Simulation summary

rigid-ion Morse (force field) predicts that Ge1 O8 Si3 [C2/m] (+1% biaxial strain parallel to (100)) has an energy relative to the unstrained structure of 3.172 meV per atom and a mean biaxial stress (tension positive) of 5.821 GPa.

PET-OMat-S (machine-learned potential) gives Cu5 Ni1 Sn2 [Pmm2] (uniaxially strained by +2.4% along [001]) an energy relative to the unstrained structure of 1.487 meV per atom and a uniaxial stress (tension positive) of 1.377 GPa.

SevenNet-l3i5 (machine-learned potential) predicts that Mg2InAl3O8 [R-3m] (-4.5% biaxial strain in the (10-10) plane, other dimensions held) has an energy relative to the unstrained structure of 61.85 meV per atom and a mean biaxial stress (tension positive) of -22.92 GPa.

GGA-PBE gives Ge7Sn [P3m1] (+3% biaxial strain in the (0001) plane, other dimensions held) an energy relative to the unstrained structure of 18.06 meV per atom and a mean biaxial stress (tension positive) of 3.644 GPa.

GFN1-xTB (tight binding) predicts that GeBi4Te7 [P-3m1] (+1% biaxial strain in the (0001) plane, other dimensions held) has an energy relative to the unstrained structure of 2.062 meV per atom and a mean biaxial stress (tension positive) of 1.102 GPa.

r2SCAN meta-GGA predicts that Hf2 O8 Si1 Sn1 [I-4m2] (+3% biaxial strain parallel to (100)) has an energy relative to the unstrained structure of 23.03 meV per atom and a mean biaxial stress (tension positive) of 10.04 GPa.

GGA-PBE gives β-Ag2Te [P2_1/c] (-0.8% biaxial strain parallel to (010)) an energy relative to the unstrained structure of 0.887 meV per atom and a mean biaxial stress (tension positive) of -0.754 GPa.

MACE-MPA-0 (machine-learned potential) predicts that a freestanding sheet of In1 S1 (uniaxial strain ε_yy = +0.75%, y in-plane and ⊥ shortest lattice vector) has an energy relative to the unstrained structure of 0.349 meV per atom and a uniaxial stress (tension positive) of 0.441 N/m.

GGA-PBEsol gives KBe2BO3F2 [R32] (+1.6% uniaxial strain along [11-20], other dimensions held) an energy relative to the unstrained structure of 1.744 meV per atom and a uniaxial stress (tension positive) of 3.424 GPa.

DFT-LDA gives Ge9 Si1 [R3m] (uniaxially strained by +2% along [11-20]) an energy relative to the unstrained structure of 3.518 meV per atom and a uniaxial stress (tension positive) of 2.511 GPa.

PBE+D2 predicts that wurtzite AlAs [P63mc] (+1.5% biaxial strain in the (0001) plane) has an energy relative to the unstrained structure of 5.001 meV per atom and a mean biaxial stress (tension positive) of 2.332 GPa.

PET-OMAD-S (machine-learned potential) predicts that Ag1 Al2 Cu1 [P2/m] (-2.4% biaxial strain parallel to (001)) has an energy relative to the unstrained structure of 10.74 meV per atom and a mean biaxial stress (tension positive) of -5.417 GPa.

MACE-MPA-0 (machine-learned potential) gives Al1 Ga1 In2 O6 [Cm] (+1.5% equibiaxial strain in (001), other strain components zero) an energy relative to the unstrained structure of 5.273 meV per atom and a mean biaxial stress (tension positive) of 4.331 GPa.

PET-OMat-S (machine-learned potential) predicts that perovskite CsCdF3 (+2% biaxial strain parallel to (111)) has an energy relative to the unstrained structure of 3.704 meV per atom and a mean biaxial stress (tension positive) of 1.543 GPa.

GGA-PBEsol predicts that a sheet of Bi2Te2Se (-2% biaxial strain in its plane) has an energy relative to the unstrained structure of 6.440 meV per atom and an average in-plane stress σ_2D (+ tensile, − compressive) of -1.682 N/m.

GGA-PBE gives Se1 Zn1 (uniaxially strained by -2% along [111]) an energy relative to the unstrained structure of 2.492 meV per atom and a uniaxial stress (tension positive) of -1.618 GPa.